Calculated properties

crystal  functional  shortest film–substrate distance [Å]  interface dipole barrier [eV]
Pm-3m NiAl(110) on I-42d ZnSnP2(110)  r2SCAN+rVV10  2.42  0.251